Computed values

HfCr<sub>2</sub>In (P4/mmm) by AM05 (remark: not the ground state) => volume 16 Å³ per atom